Simulation summary

formula & symmetry & system & theory & remark & average distance from the Al site to its first coordination shell [angstrom] \\
\hline
ScAl$_3$O$_6$ & No. 8 & - & r²SCAN & - & 1.892 \\
Al$_2$NP & No. 8 & - & GGA-PBEsol & doubtful: the result may have an error that comes from the set-up or the analysis & 2.090 \\
Al$_6$S$_7$ & No. 11 & - & GGA-PBEsol & - & 2.472 \\
ordered AlTe$_{0.5}$Se$_{0.25}$S$_{0.25}$ & No. 8 & - & GGA-PBEsol & - & 3.232 \\
ordered In$_{0.6}$Al$_{0.4}$P$_{0.2}$Sb$_{0.8}$ & No. 160 & lattice fixed to that of In$_3$Ga$_2$PSb$_4$ & GGA-PBE & doubtful: the result may have an error that comes from the set-up or the analysis & 2.649 \\
Al2SSe2 & P3m1 & at 3 GPa & PBE+D3(BJ) & doubtful: the result may have an error that comes from the set-up or the analysis & 2.470 \\
Al$_6$Se$_7$ & No. 11 & - & GGA-PBEsol & - & 2.604 \\